crystal & symmetry & case & theory & remark & result \\
\hline
Zr6AuSn & Pm-3 & neutral Zr vacancy, 32-atom cell & HSE06 hybrid DFT & - & density of states within about 0.4 eV of the Fermi level 0.741 states/eV per atom \\
MoPt$_2$Si$_3$ & Pmc2$_1$ & manganese-for-platinum substitution (5-fold site), x_Mn = 25% & r2SCAN meta-GGA & - & density of states within about 0.4 eV of the Fermi level 0.259 states/eV per atom; spin polarisation near the Fermi level -22.77 %; net spin moment of the cell 2.902 μB; largest spin moment on one atom 3.032 μB \\
CePd2Al8 & C2/m & - & MGGAC & - & density of states within about 0.4 eV of the Fermi level 0.229 states/eV per atom; spin polarisation near the Fermi level 13.52 %; largest spin moment on one atom 1.017 μB \\
HfZr$_4$NbN$_6$ & P3m1 & neutral zirconium vacancy (site 2 of 4), 36-atom host supercell & r2SCAN meta-GGA & - & density of states within about 0.4 eV of the Fermi level 0.297 states/eV per atom \\
Hf2Si & I4/mcm & - & r2SCAN+rVV10 & - & density of states within about 0.4 eV of the Fermi level 0.394 states/eV per atom \\
Ti2InN & P63/mmc & - & DFT-LDA & - & density of states within about 0.4 eV of the Fermi level 0.536 states/eV per atom \\
Hf$_2$TiNbSi$_8$ & C222 & tantalum-for-hafnium substitution, 1 out of 8 & DFT (PBEsol) & - & density of states within about 0.4 eV of the Fermi level 0.257 states/eV per atom \\
Mg$_2$ScTi$_3$S$_8$ & R$\bar{3}$m & - & DFT-LDA & doubtful: the average over energy may be far from the value at the Fermi level itself, and can even change the other way & density of states within about 0.4 eV of the Fermi level 0.696 states/eV per atom \\
Sn$_7$Ge$_2$Si$_5$ & Imm2 & gallium-for-tin substitution (site 6 of 7), 1 out of 14 & DFT (PBEsol) & doubtful: it relaxed to a cell whose proportions differ from the given one's by over 8% & density of states within about 0.4 eV of the Fermi level 0.153 states/eV per atom \\
Zr$_2$Zn$_3$Ga$_3$ & Pmmm & neutral gallium vacancy (next to 2 Ga, 6 Zn and 4 Zr), 32-atom host supercell & HSE06 hybrid DFT & - & density of states within about 0.4 eV of the Fermi level 0.269 states/eV per atom \\
NbSnTe$_3$Se & Pm & - & rev-vdW-DF2 & - & density of states within about 0.4 eV of the Fermi level 0.444 states/eV per atom \\
Sc$_2$Ti$_2$Sn$_2$O & I4/mmm & nitrogen-for-oxygen substitution, 1 out of 5 & vdW-DF-C09 & - & density of states within about 0.4 eV of the Fermi level 0.839 states/eV per atom \\
TiTaV$_2$O$_6$ & R3 & - & DFT (PBEsol) & - & density of states within about 0.4 eV of the Fermi level 0.479 states/eV per atom; spin polarisation near the Fermi level 34.33 %; largest spin moment on one atom 1.378 μB \\
Ca2MgPt7P3 & I-4m2 & neutral Mg interstitial, 26-atom cell & DFT (PBEsol) & - & density of states within about 0.4 eV of the Fermi level 0.314 states/eV per atom \\
CaMg$_2$La & Fm$\bar{3}$m & neutral magnesium antisite on the calcium site, 32-atom host supercell & HSEsol & - & density of states within about 0.4 eV of the Fermi level 0.659 states/eV per atom \\
CaCu2GaGe & Imm2 & - & r2SCAN meta-GGA & - & density of states within about 0.4 eV of the Fermi level 0.353 states/eV per atom \\
Al$_8$Si & I4/mmm & cadmium-for-aluminum substitution (next to 10 Al and 2 Si), 1 out of 64 & DFT-LDA & - & density of states within about 0.4 eV of the Fermi level 0.401 states/eV per atom \\
Ba$_3$Mg$_2$In$_7$ & C2/m & neutral indium vacancy (7-fold site), 36-atom host supercell & HSE06 hybrid DFT & - & density of states within about 0.4 eV of the Fermi level 0.403 states/eV per atom \\
In$_3$Al$_2$N$_3$As$_2$ & Cm & neutral fluorine interstitial, 30-atom host supercell & r2SCAN meta-GGA & - & density of states within about 0.4 eV of the Fermi level 0.069 states/eV per atom \\
Sr$_3$In$_{11}$ & C2/m & potassium-for-strontium substitution (12-fold site), 1 out of 6 & DFT (PBEsol) & - & density of states within about 0.4 eV of the Fermi level 0.395 states/eV per atom \\
MgMoIr$_2$ & P4/mmm & iron-for-molybdenum substitution, 1 out of 8 & DFT (PBEsol) & - & density of states within about 0.4 eV of the Fermi level 0.616 states/eV per atom; spin polarisation near the Fermi level -2.07 %; net spin moment of the cell 1.689 μB; largest spin moment on one atom 1.914 μB \\
Ta$_3$Nb$_2$C$_2$N$_3$ & P3m1 & neutral carbon antisite on the nitrogen site (next to 6 Nb), 40-atom host supercell & DFT-LDA & - & density of states within about 0.4 eV of the Fermi level 0.476 states/eV per atom \\
CuAlGe & F$\bar{4}$3m & neutral copper antisite on the germanium site, 24-atom host supercell & optB86b-vdW & - & density of states within about 0.4 eV of the Fermi level 0.290 states/eV per atom \\
Ca$_2$Zn$_4$Ga$_3$Al & C222 & - & HSEsol & - & density of states within about 0.4 eV of the Fermi level 0.287 states/eV per atom \\
VCuAl & P4/nmm & - & DFT-LDA & - & density of states within about 0.4 eV of the Fermi level 0.604 states/eV per atom \\
Ba2Au4Zn3Ga & P-4m2 & neutral Zn vacancy (4-fold site), 30-atom cell & r2SCAN+SOC & - & density of states within about 0.4 eV of the Fermi level 0.462 states/eV per atom \\
Ti3TaCo8 & R3m & neutral Co vacancy (site 4 of 4), 36-atom cell & DFT (PBEsol) & - & density of states within about 0.4 eV of the Fermi level 1.351 states/eV per atom; net spin moment of the cell 0.003 μB; largest spin moment on one atom 0.000 μB \\
Sc$_2$MnNi$_2$ & C2/m & - & r2SCAN meta-GGA & - & density of states within about 0.4 eV of the Fermi level 0.710 states/eV per atom; largest spin moment on one atom 3.804 μB \\
Fe12CoNi3 & Pm-3m & - & DFT-LDA & - & density of states within about 0.4 eV of the Fermi level 1.225 states/eV per atom; spin polarisation near the Fermi level -30.28 %; shear modulus (Hill average) 86.63 GPa; Young's modulus (Hill average) 229.2 GPa; highest zone-centre vibration of the computed cell 324.6 cm⁻¹; largest spin moment on one atom 2.476 μB \\
Ba$_2$AgZn$_4$Al$_3$ & P$\bar{4}$m2 & lithium-for-silver substitution, 1 out of 4 & DFT (PBEsol) & - & density of states within about 0.4 eV of the Fermi level 0.529 states/eV per atom \\
Ti$_{10}$Ga$_3$As$_3$ & P$\bar{6}$2m & neutral titanium self-interstitial, 48-atom host supercell & HSE06 hybrid DFT & - & density of states within about 0.4 eV of the Fermi level 0.468 states/eV per atom \\
Ba$_3$Au$_2$In$_7$ & R$\bar{3}$m & - & HSE06 hybrid DFT & - & density of states within about 0.4 eV of the Fermi level 0.424 states/eV per atom \\